Simulation summary

* aniline adsorbed on fluorinated anatase TiO2(001), with 4.7 terminal F per nm², coverage 0.78 per nm², intact: r2SCAN+rVV10 (remark: the real surface's reconstruction is left out) minimum N-Ti distance between adsorbate N and surface Ti 2.20 angstrom, largest change in C-N bond length on adsorption 0.045 angstrom, largest change in N-H bond length on adsorption 0.013 angstrom
* SiFN(CH3)2 adsorbed on Si/Ti-terminated C54-TiSi2(131) (axes a < b < c): rev-vdW-DF2 nearest surface Ti distance from adsorbate N 2.29 angstrom, shortest bond between an Si atom of the adsorbate and an Si atom of the surface 2.36 angstrom, nearest surface Ti distance from adsorbate Si 2.72 angstrom, nearest surface Ti distance from adsorbate F 2.31 angstrom, intramolecular C–N bond length of the adsorbed species 1.48 angstrom, intramolecular N–Si bond length of the adsorbed species 1.83 angstrom